With optB88-vdW//rev-vdW-DF2, we obtain for MoO₂(C₂H₅)Cl(ads) → MoO₂Cl(ads) + C₂H₅(ads) on Mo(110) (remark: the same calculation in rev-vdW-DF2 missed its lab check; the barrier may be too low, as DFT didn't follow the whole path; an earlier saddle may be higher) a forward barrier Ea,fwd, referenced to the adsorbed reactant of 0.35 eV.